At the PET-OMAD-S (machine-learned potential) level, Sn2YN3 [I4/mmm] shows an elastic constant C44 of 53.00 GPa, a Poisson's ratio (Hill average) of 0.291, a longitudinal speed of sound in a polycrystal of 5.593 km/s, a transverse speed of sound in a polycrystal of 3.035 km/s and an elastic Debye temperature of 417.2 K.

At the MACE-MPA-0 (machine-learned potential) level, Ti2MoCo6Al3 [P4/mmm] shows an elastic constant C44 of 108.7 GPa, a Poisson's ratio (Hill average) of 0.316, a longitudinal speed of sound in a polycrystal of 6.425 km/s, a transverse speed of sound in a polycrystal of 3.333 km/s and an elastic Debye temperature of 479.7 K.

At the PET-OMat-S (machine-learned potential) level, MgHg2ZnSe4 [R3m] shows an elastic constant C44 of 15.06 GPa, a Poisson's ratio (Hill average) of 0.334, a longitudinal speed of sound in a polycrystal of 3.356 km/s, a transverse speed of sound in a polycrystal of 1.676 km/s and an elastic Debye temperature of 184.5 K.

At the PET-OMAD-S (machine-learned potential) level, MgTlAlTe4 [I-4] shows an elastic constant C44 of 17.82 GPa, a Poisson's ratio (Hill average) of 0.280, a longitudinal speed of sound in a polycrystal of 2.827 km/s, a transverse speed of sound in a polycrystal of 1.563 km/s and an elastic Debye temperature of 161.6 K.

According to DFT (PBEsol), GaNiCoTa [F-43m] (in the TaCoNiAl lattice) has an elastic constant C44 of 23.38 GPa, a largest spin moment on one atom of 0.000 μB, a Poisson's ratio (Hill average) of 0.456, a longitudinal speed of sound in a polycrystal of 4.524 km/s, a transverse speed of sound in a polycrystal of 1.291 km/s and an elastic Debye temperature of 187.3 K.

At the hybrid DFT (HSE06) level, Rb2SeBr6 [Fm-3m] (in the Rb2SeCl6 lattice) shows an elastic constant C44 of 15.92 GPa, a Poisson's ratio (Hill average) of 0.309, a longitudinal speed of sound in a polycrystal of 3.091 km/s, a transverse speed of sound in a polycrystal of 1.626 km/s and an elastic Debye temperature of 175.1 K.